Calculated properties

cubic CdMg3Po4 (P-43m, #215); r²SCAN+rVV10 shifted to the HSE06 gap; static refractive index n(0) 2.65; high-frequency dielectric constant 7.01; n(589 nm) 2.96; lowest photon energy with direct absorption coefficient α_dir ≥ 1 μm⁻¹ 1.46 eV; calculated absorption onset relative to the band gap 0.03 eV; lowest photon energy with direct absorption coefficient α_dir ≥ 10 μm⁻¹ 2.59 eV
monoclinic K2ScCO7P (P21/m, #11); r²SCAN shifted to the HSE06 gap; static refractive index n(0) 1.55; high-frequency dielectric constant 2.40; n(589 nm) 1.56; birefringence Δn at long wavelengths 0.076; birefringence at 589 nm 0.080; Abbe value 60
monoclinic AuK2PO4 (P21/m, #11); r²SCAN shifted to the HSE06 gap; static refractive index n(0) 1.79; high-frequency dielectric constant 3.20; n(589 nm) 1.85; birefringence Δn at long wavelengths 0.263; birefringence at 589 nm 0.350; Abbe value 18
Cs3K2HgF9 (P-3m1); r²SCAN shifted to the HSE06 gap; static refractive index n(0) 2.17; high-frequency dielectric constant 4.70; n(589 nm) 1.15; birefringence Δn at long wavelengths 0.043; birefringence at 589 nm 0.032; lowest photon energy with direct absorption coefficient α_dir ≥ 1 μm⁻¹ 1.13 eV
orthorhombic NbSr2O3N (Cmcm, #63); r²SCAN shifted to the HSE06 gap; static refractive index n(0) 2.33; high-frequency dielectric constant 5.45; n(589 nm) 2.32; birefringence Δn at long wavelengths 0.414; birefringence at 589 nm 0.244; lowest photon energy with direct absorption coefficient α_dir ≥ 1 μm⁻¹ 1.52 eV
orthorhombic InNaRb2Sb2 (Ibam, #72); r²SCAN+rVV10 shifted to the HSE06 gap; static refractive index n(0) 2.80; high-frequency dielectric constant 7.82; n(589 nm) 3.51; birefringence Δn at long wavelengths 0.201; birefringence at 589 nm 0.309; lowest photon energy with direct absorption coefficient α_dir ≥ 1 μm⁻¹ 1.71 eV
monoclinic PaIn2Br6 (P21/c, #14); r²SCAN+rVV10 shifted to the HSE06 gap; static refractive index n(0) 1.97; high-frequency dielectric constant 3.88; n(589 nm) 2.02; birefringence Δn at long wavelengths 0.005; birefringence at 589 nm 0.006; Abbe value 26
Sr2SnS4 (Ama2); r²SCAN+rVV10 shifted to the HSE06 gap; static refractive index n(0) 2.23; high-frequency dielectric constant 4.97; n(589 nm) 2.34; birefringence Δn at long wavelengths 0.064; birefringence at 589 nm 0.074; Abbe value 15
K2LiCrCl6 (P-3m1); r²SCAN+U+rVV10 shifted to the HSE06 gap; static refractive index n(0) 1.75; high-frequency dielectric constant 3.06; n(589 nm) 1.79; birefringence Δn at long wavelengths 0.005; birefringence at 589 nm 0.005; Abbe value 29
cubic MoNaCs2Br6 (Fm-3m, #225); r²SCAN+U+rVV10 shifted to the HSE06 gap; static refractive index n(0) 1.89; high-frequency dielectric constant 3.56; n(589 nm) 1.95; Abbe value 20; lowest photon energy with direct absorption coefficient α_dir ≥ 1 μm⁻¹ 3.73 eV; calculated absorption onset relative to the band gap 0.63 eV
monoclinic UCaRb2Te4 (P2/m, #10); r²SCAN+rVV10 shifted to the HSE06 gap; static refractive index n(0) 2.34; high-frequency dielectric constant 5.46; n(589 nm) 2.60; birefringence Δn at long wavelengths 0.170; birefringence at 589 nm 0.346; lowest photon energy with direct absorption coefficient α_dir ≥ 1 μm⁻¹ 2.14 eV
monoclinic SnPO4 (C2/m, #12); r²SCAN shifted to the HSE06 gap; static refractive index n(0) 1.81; high-frequency dielectric constant 3.28; n(589 nm) 1.85; birefringence Δn at long wavelengths 0.068; birefringence at 589 nm 0.071; Abbe value 33